We ran HSE06 hybrid DFT on a regular Si–Si bond with an extra H near the interface of SiO2 on Si0.75Ge0.25(001) strained to the silicon lattice (1.5 angstroms inside the Si0.75Ge0.25 from interface 1) (remark: one site in one model; the passivant doesn't stay bonded at the defect; the defect moves or rebonds away from this site; not checked against measurements) and found that its passivation reaction energy (negative if exothermic) exchanging atoms with H2 molecules (Fermi level at mid-gap of Si0.75Ge0.25) is 0.28 eV.

We ran r2SCAN meta-GGA on an O vacancy decorated with 2 H atoms in the interfacial region of HfO2/SiO2 on Si0.75Ge0.25(001) strained to Si (distance to interface 1: 2.8 Å, in the a-SiO2 that adjoins the (001)-oriented top surface of Si0.75Ge0.25 there) (remark: one site in one model; not checked against measurements) and found that its passivation reaction energy (negative if exothermic) exchanging atoms with H2 molecules (Fermi level at mid-gap of Si0.75Ge0.25) is -2.34 eV.

When a •N≡Si2Ga dangling bond with an added H, near the interface of Si3N4 on polar-face Al0.25Ga0.75N (d = 1.4 Å into a-Si3N4 from the metal-polar (0001) Al0.25Ga0.75N interface (#1)) is calculated with HSE06 hybrid DFT (remark: one site in one model; a lower structure may be missing; not checked against measurements), the passivation reaction energy (negative if exothermic) exchanging atoms with H2 molecules (Fermi level at mid-gap of Al0.25Ga0.75N) is -1.47 eV.

We ran r2SCAN meta-GGA on Si on Ga's site with added H near the interface of Al2SiO5 on GaN(0001) (distance from interface 1 3.5 Å, within GaN, (0001) Ga-face in contact with Al2SiO5) (remark: one site in one model; the passivant doesn't stay bonded at the defect; not checked against measurements) and found that its passivation reaction energy (negative if exothermic) exchanging atoms with H2 molecules (Fermi level at mid-gap of GaN) is 1.29 eV.